{"formula": "hexagonal Ga3 Ge2 Pt1 Sr3", "sg": "P-62m", "xc": "PBEsol", "lowest optical phonon at the zone centre (negative if imaginary) [cm⁻¹]": 71.84}
{"formula": "monoclinic Cd2 Rb2 S1 Se2", "sg": "C2/m", "xc": "PBEsol", "lowest optical phonon at the zone centre (negative if imaginary) [cm⁻¹]": 27.39}
{"formula": "Tl2Se5", "sg": "C2/m", "xc": "PET-OMat-S (machine-learned potential)", "lowest optical phonon at the zone centre (negative if imaginary) [cm⁻¹]": 26.51}
{"formula": "rhombohedral P2 S6 V1", "sg": "R3", "xc": "PET-OMat-S+D3(BJ) (machine-learned potential)", "lowest optical phonon at the zone centre (negative if imaginary) [cm⁻¹]": 112.5}
{"formula": "orthorhombic Au1 Sn2 Sr1", "sg": "Cmcm", "xc": "PET-MAD-S 1.6 (machine-learned potential)", "lowest optical phonon at the zone centre (negative if imaginary) [cm⁻¹]": -37.21}
{"formula": "orthorhombic Ti1 V3", "sg": "Cmcm", "xc": "PBEsol", "lowest optical phonon at the zone centre (negative if imaginary) [cm⁻¹]": 80.46}
{"formula": "ScTiIrNi", "sg": "F-43m", "xc": "PBEsol", "lowest optical phonon at the zone centre (negative if imaginary) [cm⁻¹]": 108.7}
{"formula": "Ruddlesden-Popper Rb3Cd2Cl7", "xc": "PBEsol", "lowest optical phonon at the zone centre (negative if imaginary) [cm⁻¹]": 26.51}
{"formula": "monoclinic Pd7 V5", "sg": "C2/m", "xc": "PBEsol", "lowest optical phonon at the zone centre (negative if imaginary) [cm⁻¹]": 80.10}
{"formula": "rhombohedral Au1 Ba2 Si1", "sg": "R3m", "xc": "PBEsol", "lowest optical phonon at the zone centre (negative if imaginary) [cm⁻¹]": 57.49}
{"formula": "tetragonal Ga4 Mo1 Rh5", "sg": "P4/mmm", "xc": "PET-OMAD-S (machine-learned potential)", "lowest optical phonon at the zone centre (negative if imaginary) [cm⁻¹]": 58.09}
{"formula": "monoclinic Ag1 Au1 Pd1", "sg": "C2", "xc": "PET-MAD-S 1.6 (machine-learned potential)", "lowest optical phonon at the zone centre (negative if imaginary) [cm⁻¹]": 69.22}